SCAN+rVV10 run on trigonal SSe3Zn4 (space group P3m1), (11-20) face, 9.8 Å thick film finished: VBM depth below vacuum = 6.11 eV
PBEsol run on GaAl2N3 (space group I-4m2), (100) surface, 6.3 Å film finished: VBM depth below vacuum = 5.82 eV
r²SCAN run on tetragonal Hf3PdRu2 (space group P4/mmm), (1 0 1) face, 12.1 Å thick film finished: density of states within about 0.2 eV of the Fermi energy = 0.621 states/eV per atom
HSE06 run on rhombohedral MnO6Ti2Zn (space group R3), Al_Zn defect, substitution level 1/4 (remark: doubtful: the run may have ended in a false, metastable or unconverged electronic or spin state) finished: total spin moment per cell = 19 μ_B
r²SCAN run on HfNb3V2N6 (space group P3m1), Zr substituting for Hf, 1 in 4 finished: density of states within about 0.4 eV of the Fermi energy = 0.311 states/eV per atom
r²SCAN run on tetragonal Ni2Si3V (space group P-4m2) finished: density of states within about 0.4 eV of the Fermi energy = 0.593 states/eV per atom
r2SCAN+D3(BJ) run on tetragonal AgSn5Sr2 (space group I4mm) finished: density of states within about 0.4 eV of the Fermi energy = 0.385 states/eV per atom
r²SCAN run on rhombohedral MgN2V (space group R-3m), (11-20) face, 7.2 Å thick film finished: density of states within about 0.2 eV of the Fermi energy = 0.212 states/eV per atom, near-E_F spin polarization = 65.44 %, maximum spin magnetic moment on a single atom = 0.898 μ_B
HSE12 run on PtPd (space group P-6m2), (11-20) surface, 6.8 Å film (remark: doubtful: it includes the strain energy of another functional's geometry) finished: surface energy per unit area = 1.64 J m⁻²
r²SCAN run on MgCd3Se2Te2 (space group Cm) finished: ρ = 5.144 g/cm^3, mean nearest-neighbour (NN) spacing = 2.675 angstrom, lattice constant a = 14.76 angstrom, cell length b = 4.468 angstrom, lattice parameter c = 7.713 angstrom, β angle of the conventional unit cell = 100.5 deg
LDA run on orthorhombic Ge3Y2 (space group Immm), V_Y[0] defect, 25-atom supercell, Y-rich conditions (remark: doubtful: it includes the strain energy of another functional's geometry) finished: energy of formation = 4.27 eV
r²SCAN run on hexagonal MnPbSc (space group P-62m) finished: density of states within about 0.4 eV of the Fermi energy = 0.837 states/eV per atom, near-E_F spin polarization = -44.76 %, maximum spin magnetic moment on a single atom = 3.361 μ_B
r2SCAN+SOC run on CaHgSn (space group P63mc), (11-20) surface, 9.6 Å film (remark: doubtful: it includes the strain energy of another functional's geometry) finished: surface energy per unit area = 0.77 J m⁻²
HSE06 run on Sn2Si7C (space group R3m), (11-20) surface, 3.8 Å film finished: calculated E_g = 0.21 eV
r2SCAN+D3(BJ)-ATM run on At (space group Cmce), sheet, 4 layers finished: electron affinity (EA) = 5.01 eV
PBEsol run on trigonal Br6LiRb2V (space group P-3m1), Vac_Rb[0] defect, cell size N_atoms = 30 finished: density of states within about 0.4 eV of the Fermi energy = 0.410 states/eV per atom, near-E_F spin polarization = 99.99 %, total spin moment per cell = 5 μ_B, maximum spin magnetic moment on a single atom = 1.605 μ_B
HSE06 run on rhombohedral Cd4S3Se (space group R3m) finished: calculated width of the largest electronic gap close to E_F = 1.637 eV, calculated E_LUMO − E_HOMO = 1.637 eV
PET-MAD-S 1.6 (machine-learned potential) run on monoclinic AsCuNP (space group C2) finished: mean atomic volume = 14.7 Å³/atom
LDA run on β-Co, (1 1 1) face, 10.0 Å thick film finished: density of states within about 0.2 eV of the Fermi energy = 1.195 states/eV per atom, near-E_F spin polarization = -69.13 %, maximum spin magnetic moment on a single atom = 1.679 μ_B
PBEsol run on tetragonal B3N2P (space group I-4m2), (1 0 0) face, 4.2 Å thick film finished: surface energy per unit area = 1.78 J m⁻²
r²SCAN run on rhombohedral In4MgSe8Sn (space group R3m) finished: lattice constant a = 8.173 angstrom, lattice parameter c = 19.81 angstrom
HSE06 run on tetragonal NbPd3Zr4 (space group P4/mmm), (1 1 0) face, 12.0 Å thick film finished: density of states within about 0.2 eV of the Fermi energy = 0.870 states/eV per atom
r2SCAN+rVV10 run on rhombohedral La2MgNbO6 (space group R-3), (11-20) face, 5.7 Å thick film finished: VBM depth below vacuum = 3.19 eV
r2SCAN+rVV10+SOC run on rhombohedral Pt2S3 (space group R-3m), Co_Pt defect (3-fold site), substitution level 1/12 finished: density of states within about 0.4 eV of the Fermi energy = 0.245 states/eV per atom